First-principles data

Formula, Symmetry, Case, Functional, Remark, Result
monoclinic ZrO2, P21/c, "Sc on Zr's site next to interstitial H, charge -1, spin 1/2, about C1 symmetry, nucleus: Zr with 7 O at 2.04 to 2.29 Å, 3.39 Å from the atom with the most spin", DD-PBE0 on HSE06 geometries, this charge is never the stable one, net spin on the atom (in its Voronoi cell) 0.052 electrons
polar orthorhombic hafnium dioxide, Pca2₁, "La_Hf-Mg_Hf associate, charge 0, spin 1/2, about C1 symmetry, nucleus: La with 8 O at 2.19 to 2.99 Å, part of the defect, 4.04 Å from the atom with the most spin", r2SCAN on HSE06 geometries, the electron may be partly the host's own, net spin on the atom (in its Voronoi cell) 0.001 electrons
3C-SiC, F-43m, "B on C's site next to a vacancy of C, 3C polytype, charge 0, spin 1/2, about Cs symmetry, nucleus: Si with 3 C at 1.87 to 1.92 Å, with the most spin", PBEsol on HSE06 geometries, not a gapped ground state in this method, net spin on the atom (in its Voronoi cell) 0.087 electrons
aluminum nitride, -, "Be_Al-Ti_Al associate, charge -1, spin 1/2, about Cs symmetry, nucleus: Al with 4 N at 1.87 to 1.92 Å, 3.26 Å from the atom with the most spin, mean of 2 alike", PBEsol on HSE06 geometries, -, net spin on the atom (in its Voronoi cell) 0.009 electrons
diamond cubic Si, Fd-3m, "Bi on Si's site next to a vacancy of Si, charge -1, spin 1, about C3v symmetry, nucleus: Si with 4 Si at 2.36 to 2.37 Å, 2.36 Å from the atom with the most spin, mean of 6 alike", PBEsol on HSE06 geometries, -, net spin on the atom (in its Voronoi cell) 0.037 electrons
HfZrO4, Pc, "La on Zr's site next to W on Hf's site, polar orthorhombic phase, Hf and Zr in alternate (001) planes, charge -2, spin 3/2, about C1 symmetry, nucleus: Zr with 7 O at 2.05 to 2.22 Å, 3.48 Å from the atom with the most spin", r2SCAN on HSE06 geometries, -, net spin on the atom (in its Voronoi cell) 0.013 electrons
zinc-blende GaP, F-43m, "Si on Ga's site next to a vacancy of Ga, charge 0, spin 1, about Cs symmetry, nucleus: Si with 4 P at 2.23 to 2.30 Å, part of the defect, 4.55 Å from the atom with the most spin", r2SCAN on HSE06 geometries, -, net spin on the atom (in its Voronoi cell) -0.001 electrons
zinc-blende SiGe, F-43m, "Sn on Ge's site next to a vacancy of Si, an ordered alloy, charge -1, spin 1/2, about Cs symmetry, nucleus: Si with 4 Ge at 2.39 to 2.40 Å, 7.14 Å from the atom with the most spin, mean of 2 alike", HSE06, sensitive to the k-mesh, net spin on the atom (in its Voronoi cell) 0.012 electrons; net s spin on the atom (in its PAW sphere) 0.001 electrons; net p spin on the atom (in its PAW sphere) 0.005 electrons
gallium(III) nitride, -, "Ca_Ga-Fᵢ associate, charge -1, spin 1/2, about C1 symmetry, nucleus: Ca with 1 F at 2.19 Å and 4 N at 2.22 to 2.40 Å, part of the defect, 2.4 Å from the atom with the most spin", HSE06, -, net spin on the atom (in its Voronoi cell) 0.031 electrons; net s spin on the atom (in its PAW sphere) 0.003 electrons; net p spin on the atom (in its PAW sphere) 0.006 electrons; net d spin on the atom (in its PAW sphere) 0.017 electrons